Simulation summary

| crystal | space group | system | method | remark | CBM depth below vacuum [eV] | experiment |
|---|---|---|---|---|---|---|
| Cs3AuGe4 | Pmmn | (001) surface, 12.2 Å film | DFT-r2SCAN | - | 2.3 | - |
| NaAlI4 | I-4 | (100) surface, 17.8 Å film | r2SCAN+rVV10 | - | 2.4 | - |
| In$_2$SeS | Pmn2$_1$ | (110) face, thickness t = 3.8 Å | HSE12 | - | 4.3 | - |
| SrCa$_5$Se$_6$ | C2/m | (010) face, thickness t = 18.9 Å | DFT-PBEsol | - | 2.9 | - |
| Mo3S3SeTe2 | Cm | sheet, 2 layers | DFT (LDA) | doubtful | 3.8 | - |
| WSSe | Pnma | free-standing 2D crystal, layer number N = 1 | rVV10 | - | 3.8 | - |
| TiSn$_3$S$_2$Se$_6$ | Cm | free-standing 2D crystal, 2L | r2SCAN+D3(BJ) | doubtful | 5.9 | - |
| Th$_2$S$_2$SeH$_2$ | - | Ce$_{\mathrm{Th}}$ in a sheet, with 12.5% cerium | HISS | doubtful | 5.6 | - |
| GaAl$_3$As$_3$Sb | P3m1 | (11$\bar{2}$0) face, thickness t = 10.2 Å | TPSS | - | 3.9 | - |
| Pb$_2$Cd$_2$SnSe$_5$ | R$\bar{3}$m | (11$\bar{2}$0) face, thickness t = 8.4 Å | TASK | - | 3.0 | - |
| LiRhS$_2$ | P$\bar{3}$m1 | (10$\bar{1}$0) face, thickness t = 9.3 Å | TASK | - | 5.0 | - |
| CaNi2O5 | Pmmn | (100) surface, 7.2 Å film | DFT-PBEsol | - | 5.0 | - |
| Be3ZnO4 | I-42m | (100) surface, 10.0 Å film | r2SCAN+D3(BJ)-ATM | - | 6.2 | - |
| gamma-TeO2 | P212121 | (100) surface, 4.3 Å film | DFT-HSE06 | - | 2.0 | - |
| CaAl2Se4 | - | (100) film, about 7 Å thick (on the ordered crystal's own axes), with Te for the outermost Se | DFT (LDA) | - | 3.5 | - |
| γ-PdCl$_2$ | - | free-standing 2D crystal, 2L | rVV10 | - | 5.8 | - |
| MgPb2Sn2S5 | R3m | (11-20) surface, 6.0 Å film | DFT-HSE06 | - | 3.7 | - |
| Li$_2$TeI$_6$ | - | Sb$_{\mathrm{Te}}$ in a sheet, 1 out of 7 | WC | - | 6.0 | - |
| Cs$_2$NpBr$_6$ | Fm$\bar{3}$m | (111) face, thickness t = 12.7 Å | DFT-HSE06 | - | 3.8 | - |
| ZrS2Br2 | - | Sb substituting for S (site 1 of 2) in a sheet, 8.33% Sb | DFT-HSE06 | doubtful | 4.8 | - |
| Lu$_2$Zr$_2$O$_7$ | C2/m | (010) face, thickness t = 9.2 Å | r2SCAN+D3(BJ)-ATM | - | 2.3 | - |
| GaAl$_4$N$_5$ | I$\bar{4}$ | (100) face, thickness t = 10.4 Å | DFT-r2SCAN | - | 4.8 | - |
| CdSe | P4$_2$/mnm | (101) face, thickness t = 11.2 Å | DFT-r2SCAN | - | 4.3 | CdSe (hexagonal, P63mc): electron affinity 4.95 eV |
| CsSrCl$_3$ | P4/mbm | (100) face, thickness t = 7.8 Å | PBEsol+D4+SOC | - | 1.8 | - |
| Mg$_2$Zn$_3$Te$_5$ | I$\bar{4}$m2 | (100) face, thickness t = 4.4 Å | HSE12 | - | 2.8 | - |
| VOF | P41212 | (001) surface, 9.1 Å film | DFT-HSE06 | - | 3.1 | - |
| TiSn$_3$S$_8$ | P2/m | free-standing 2D crystal, layer number N = 1 | r2SCAN+D3(BJ) | - | 5.9 | - |
| LaSeCl | Pnma | (100) face, thickness t = 15.0 Å | HISS | - | 4.3 | - |
| ScInN2 | P3m1 | (11-20) surface, 5.3 Å film | HISS | - | 3.0 | - |
| Tl$_2$ZnF$_4$ | I4/mmm | (001) face, thickness t = 6.9 Å | HLE16 | - | 1.9 | - |
| YAgS$_2$ | C2 | (100) face, thickness t = 13.3 Å | TASK | - | 3.6 | - |
| Cd3SSeTe | Cc | (010) surface, 3.8 Å film | DFT-r2SCAN | - | 3.5 | - |